First-principles data

When the band of the bend of OH bonded to Si (mixed with the motion of the slab's own bonds; Si-O stretch of OH bonded to Si; the higher in wavenumber of 2 such; 5 modes per cell) at the reacting site before the step O-H* + Si(nPr)(OMe)3 → O-Si(nPr)(OMe)2* + MeOH on SiO₂(101) (α-cristobalite, 4.9 single silanols/nm²) (1.6 nm² supercell) is calculated with rev-vdW-DF2 (remark: not checked against measurements), the infrared intensity (per cell, field normal to the surface) is 100 km/mol.
We ran r²SCAN ΔSCF on r²SCAN+rVV10 geometries on a C atom (bonded to 3 H and S) of intact adsorbed MeSH on amorphous Al₂O₃ bearing 7.2 OH groups per square nanometer (surface coverage 0.90 nm⁻²) (remark: not checked against measurements; one small patch, and a learned potential made the glass; the surface is metastable, as it has a lower form) and found that its core-level C 1s binding-energy shift (relative to C bonded to 3 H and S in gaseous MeSH) is -0.51 eV, its initial-state part of the C 1s shift (relative to C bonded to 3 H and S in gaseous MeSH) is 0.55 eV and its final-state (screening) part of the C 1s shift (relative to C bonded to 3 H and S in gaseous MeSH) is -1.06 eV.
When the gas-phase reaction InCl2(OEt) → InCl2(OH) + C2H4 is calculated with PBE0-D3(BJ) (remark: not checked against measurements), the reaction enthalpy at 298 K is 66.9 kJ/mol and the reaction entropy at 298 K and 1 bar is 157 J/(mol K).
When a neutral N atom interacting with a neutral Xe atom in vacuum (lowest-energy spin-unrestricted solution found) is calculated with scalar-relativistic r²SCAN, the net number of unpaired spins (0.5 Å apart) is 1, the net number of unpaired spins (0.6 Å apart) is 1, the net number of unpaired spins (0.7 Å apart) is 1, the net number of unpaired spins (0.8 Å apart) is 1, the net number of unpaired spins (0.9 Å apart) is 1 and the net number of unpaired spins (1 Å apart) is 1.
We ran HSE06 on r²SCAN+rVV10 geometries on tetragonal (P42/nmc) HfO2 with Lu on 12.5% of the cation sites and compensating vacancies on 3.12% of the O sites (stress-free, one quasi-random Hf28Lu4O62 cell) (remark: not checked against measurements) and found that its calculated band gap (counting any defect levels) is 6.02 eV.
We ran r2SCAN on Ti/IrAl(110), CsCl-type substrate, one adsorbed Ti atom per cell (surface area per cell: 101 Å²) (remark: not checked against measurements; a wider cell would probably scatter more) and found that its fraction of reflected electrons that keep their in-plane wavevector is 0.90 and its fraction of electrons reflected into another band is 0.06.
We ran r²SCAN on rescaled PBEsol geometries on a free-standing (110) nanofilm (thickness 0.2 nm) of CoAl in Pm3̄m, cubic (1-atom-thick layer) and found that its largest atomic magnetic moment is 1.77 μB, its lowest atomic magnetic moment (negative if opposed to the largest) is -0.03 μB and its net sum of the atomic magnetic moments (per 2-atom cell) is 1.74 μB.
We ran r²SCAN on r²SCAN+rVV10 geometries on one H2 molecule in amorphous Si₄₂C₁₀O₆₄ cell representing H-free SiOC with 9 at.% C (remark: not checked against measurements; the glass is a bond-switching model) and found that its solution energy at the lowest site (from the free gas, negative if bound, median over 5 cells) is -0.04 eV.